Q: What does r²SCAN on r²SCAN+rVV10 geometries give for intact adsorbed ClF3 on amorphous HfO2 with a surface fluorine density of 6.7 nm⁻² (adsorbed at an areal density of 0.84/nm²) (remark: one small patch, and a learned potential made the glass; the surface is metastable, as it has a lower form; partly dissociated, with a bond stretched by over 18%; at best metastable, as a reacted form is lower)?
A: The vacuum level with the adsorbate relative to that of the adsorbate-free surface is 0.28 eV.

Q: What does r²SCAN on r²SCAN+rVV10 geometries give for the adsorbed product of the step O-H* + (O)2BCl* → (O)3B* + HCl (earlier: BCl3 binds at O-H and loses Cl as HCl, then the grafted group loses Cl as HCl to another O-H) on (0001)-oriented α-Al2O3 with its surface hydroxylated to 15.3 bridging OH per nm² (adsorbed at an areal density of 0.73/nm²) (remark: the product may have lower forms)?
A: The vacuum level with the adsorbate relative to that of the adsorbate-free surface is 0.29 eV.